Simulation summary

## Ir2AuZn3 (110) surface (space group P4/mmm, #123), 8.7 Å thick film
optPBE-vdW results
density of states within about 0.2 eV of the Fermi level: 0.504 states/eV per atom

## Ta10AlZn (space group C2/m, #12)
r²SCAN results
volume: 17.5 Å³/atom

## NbGe2 (space group P3212), Mg substituting for Ge, 1 in 18
HSE06 results
substitution energy: 0.54 eV

## La2Rh3Zn (space group R-3m, #166), neutral antisite zinc on the rhodium sublattice, 24-atom cell, μi = μi(pure element)
PET-MAD-S 1.6 (machine-learned potential) results
formation energy: 0.65 eV

## Ti2SnPtSe8 (space group C2/m, #12), two-dimensional crystal, thickness 1 layer
HSE06+D3 results
electron affinity: 5.11 eV

## NaBaAgSnS4 (space group I-4, #82)
GGA-PBEsol results
formation energy: -1.01 eV/atom

## Nb4AuZnC2 (space group P-6m2, #187), neutral antisite carbon on the zinc sublattice, cell size N_atoms = 32
r²SCAN+SOC results
density of states within about 0.4 eV of the Fermi level: 0.432 states/eV per atom

## Sc2GeTe (space group R-3m, #166), neutral vacancy on the scandium sublattice, cell size N_atoms = 28
r²SCAN results
density of states within about 0.4 eV of the Fermi level: 0.329 states/eV per atom